First-principles data

Q: What does PBEsol give for Mo diffusion along the Σ13 (31-40)[0001] symmetric tilt grain boundary in hcp Ru (remark: the same calculation in r2SCAN missed its lab check)?
A: The diffusion barrier of the Mo_RuV_Ru pair along [0001] is 1.76 eV, the diffusion barrier of the Mo_RuV_Ru pair along [5-720] is 1.78 eV, the Em(Mo_i) along [0001], interstitial or interstitialcy is 1.02 eV and the Em(Mo_i) along [5-720], interstitial or interstitialcy is 2.14 eV.